{"formula": "amorphous ternary oxide containing indium and zinc in a mole ratio of 1 to 3", "case": "O atom (bonded to 2 In and 1 Zn; 3.08 Å from the defect) at an O vacancy with one H 3.9 Å away (charge -1; as H on metal; the missing O was bonded to 1 In and 3 Zn; the metals nearest to the vacant site are Zn at 1.5 Å, Zn at 1.7 Å, Zn at 1.8 Å, Zn at 2.6 Å and Zn at 2.9 Å)", "xc": "LAK on r2SCAN geometries", "remark": "such values missed their lab check; a learned potential made the glass; metals trap two of the electrons, and in HSE06 such forms are almost never as stable as charge +1", "¹⁷O quadrupole coupling C_Q (eQV_zz/h) [MHz]": 4.56}
{"formula": "bare p(2×2) reconstruction of Ge(100), dimers buckled", "case": "reaction AlMe2* → AlMe* + Me* (further dissociation; following AlMe3 → AlMe2* + Me*; the grafted Al is bonded to two Ge of the surface), A = 1.28 nm² per surface cell", "xc": "transition-state theory on HSE06-D3(BJ)//r2SCAN+rVV10", "remark": "not checked against measurements", "log10 k (k in s⁻¹) at 100 °C": 1.4, "log10 k (k in s⁻¹) at 200 °C": 3.7, "log10 k (k in s⁻¹) at 300 °C": 5.1, "log10 k (k in s⁻¹) at 400 °C": 6.2}
{"formula": "XeF2 on an a-HfO2 slab with a surface density of 6.7 F per nm²", "case": "non-dissociative adsorption, θ = 0.84 nm⁻²", "xc": "r2SCAN+rVV10", "remark": "one small patch, and a learned potential made the glass; the surface is metastable, as it has a lower form; at best metastable, as a reacted form is lower in r2SCAN+rVV10", "total Bader charge summed over the adsorbate atoms, net of nuclear charge [e]": 0.07, "vacuum-level change caused by the adsorbate [eV]": -0.63}
{"formula": "an O vacancy near the interface of Hf0.5Zr0.5O2/SiO2 on Si(001)", "case": "1.7 Å into the amorphous Hf0.5Zr0.5O2 from interface 2, the first interface of SiO2 with Hf0.5Zr0.5O2, at a site bonded to 3 Hf", "xc": "r²SCAN", "remark": "one site in one model; not converged with the cell's size; a lower structure may be missing; the same calculation in HSE06 missed its lab check", "effective correlation energy U for defect charge q = +1 [eV]": -0.02}
{"formula": "a free-standing (100) film of 8 cation layers cut from rock salt (Fm-3m) GaN", "case": "2×2 cell, with 2 HF taken up on each face per 36 Å² cell", "xc": "r2SCAN+rVV10", "remark": "not checked against measurements; the film left that phase as it relaxed, and what it became depends on the search", "cation Bader charge averaged over cation layer 1 on both sides (layer 1 = outermost) [e]": 1.69, "cation Bader charge averaged over cation layer 2 on both sides (layer 1 = outermost) [e]": 1.62, "cation Bader charge averaged over cation layer 3 on both sides (layer 1 = outermost) [e]": 1.62, "cation Bader charge averaged over cation layer 4 on both sides (layer 1 = outermost) [e]": 1.62}
{"formula": "monoclinic ZrO2", "sg": "P21/c", "case": "La at the Zr position complexed with an O vacancy (La_Zr–V_O), charge +2, spin 1/2, on the O site with 3 Zr at a mean 2.09 Å, about C1 symmetry, nucleus: O with 3 Zr at 2.04 to 2.16 Å, 2.77 Å from the atom with the most spin", "xc": "PBEsol on HSE06 geometries", "isotropic ¹⁷O hyperfine constant A_iso [MHz]": -4.74, "¹⁷O dipolar hyperfine coupling T (A∥ = a_iso + 2T) [MHz]": -10.4, "e²qQ/h for ¹⁷O [MHz]": -1.09, "N↑ − N↓ in the atom's Voronoi cell [electrons]": 0.067}
{"formula": "substitutional I at the Si site 5.0 Å below the Si/Ti-terminated TiSi(210) surface", "case": "lattice constants b < c < a", "xc": "rev-vdW-DF2", "height of the iodine atom over the uppermost atoms of the pristine surface [Å]": -4.95, "I displacement from the ideal lattice site [Å]": 0.19, "minimum I–Ti interatomic distance [Å]": 2.59, "minimum I–Si interatomic distance [Å]": 2.73, "AIM atomic charge q_I [e]": -0.92, "maximum host-atom displacement Δr_max [Å]": 0.28}
{"formula": "MoP", "sg": "P-6m2", "case": "La diffusion via vacancies, substituting for Mo, as a complex with a vacant Mo site", "xc": "r²SCAN", "remark": "this method missed its lab check; a structure wasn't relaxed in its final electronic state; a saddle isn't fully relaxed; an upper bound", "extrinsic diffusion activation energy (fixed vacancy concentration) [eV]": 3.48}
{"formula": "AlHI2* → AlI2* + H* step on the (001) face of Al/Cu-terminated η2-CuAl, indexed with b < c < a", "xc": "optB88-vdW//rev-vdW-DF2", "remark": "this method puts whole depositions too far uphill", "ΔEr (each adsorbed species calculated separately) [eV]": 0.12}
{"formula": "gaseous SiMeF2", "case": "name: difluoro(methyl)silicon", "xc": "G0W0@ωB97X-D3(BJ)//ωB97X-D3(BJ)", "remark": "not checked against measurements", "binding energy of occupied level 1, counted from the highest, with levels of like energy grouped [eV]": 9.2, "binding energy of occupied level 2, counted from the highest, with levels of like energy grouped [eV]": 13.1, "binding energy of occupied level 3, counted from the highest, with levels of like energy grouped [eV]": 13.7, "binding energy of occupied level 4, counted from the highest, with levels of like energy grouped [eV]": 14.9, "binding energy of occupied level 5, counted from the highest, with levels of like energy grouped [eV]": 15.0, "binding energy of occupied level 6, counted from the highest, with levels of like energy grouped [eV]": 15.5}
{"formula": "a-InGaZnO4 surface at a coverage of 6.9 OH/nm²", "case": "band of the umbrella of CH3 bonded to C (mixed with the wag of CH2 bonded to C and O; 3 modes per cell) at the reacting site after the step O-H* + Si(OEt)4 → O-Si(OEt)3* + EtOH, in-plane cell area of 1.2 nm²", "xc": "PBEsol", "remark": "not checked against measurements; one small patch, and a learned potential made the glass; the product may have lower forms", "infrared intensity I⊥ (per cell, field perpendicular to the surface plane) [km/mol]": 2.5}
{"formula": "ZnTe", "case": "C at the Zn position (C_Zn), uncharged defects, concentration 1×10^20 cm^-3", "xc": "r2SCAN + T-matrix and Boltzmann transport", "remark": "this method missed its lab check", "⟨τph-def⁻¹⟩ at 0.5 THz (IFC perturbation only) [ns⁻¹]": 0.33, "⟨τph-def⁻¹⟩ at 1 THz (IFC perturbation only) [ns⁻¹]": 12, "⟨τph-def⁻¹⟩ at 1.5 THz (IFC perturbation only) [ns⁻¹]": 42, "⟨τph-def⁻¹⟩ at 2 THz (IFC perturbation only) [ns⁻¹]": 32}